formula & symmetry & system & experiment & method & remark & result \\
\hline
Nb2RuTi3 & P63/mmc & - & - & DFT-HSE06 & - & volume 16.6 A^3/atom \\
Ni₃Cu₄ & No. 160 & - & - & DFT-r2SCAN & doubtful & volume 11.0 A^3/atom \\
NiCo6Ge & P-6m2 & +0.75% biaxial strain in the (0001) plane & - & DFT-HSE06 & - & D(E) averaged from about 0.2 eV below to about 0.2 eV above EF 0.213 states/eV per atom; DOS spin polarization near EF -21.63 %; highest spin magnetic moment among all atomic sites 2.017 μ_B \\
Hg₄SSe₃ & No. 156 & - & - & Stillinger-Weber (force field) & - & volume 27.3 A^3/atom \\
Sr2Fe3O5 & Cmmm & spins ferromagnetic & - & DFT-PBEsol & - & magnetization M 0.90 Bohr magnetons per atom \\
Y₃PdZn₂Al₃ & No. 189 & - & - & DFT-PBEsol & - & volume 19.5 A^3/atom \\
HfS₂ & No. 137 & - & - & DFT-HSE06 & - & CBM effective mass 0.44 m_e \\
AsS & No. 186 & - & AsS (realgar (β)): formation enthalpy = -33.6 kJ/mol (298 K) & DFT-r2SCAN & doubtful: it includes the strain energy of another functional's geometry & ΔEf 0.43 eV/atom \\